DFT results

ferroelectric LiNbO3 in R3c, interstitial Ag / DD-RSH-CAM (remark: a lower state may be missing; a charge may not be stable; the guest may have taken a host atom's site; this method missed its lab check on levels) / ZPL energy for electron capture by the +2 charge state 3.94 eV / relaxation energy E_rel (electron capture, initial charge +2) 1.42 eV / avg. phonon energy (e⁻ capture at q = +2) 59 meV / lower bound on the HR factor for electron capture at charge +2 23.9 / classical activation energy for non-radiative electron capture by a centre of charge +2 1.12 eV / PL band maximum ħω_max for radiative capture of a CBM electron in charge state +2 2.52 eV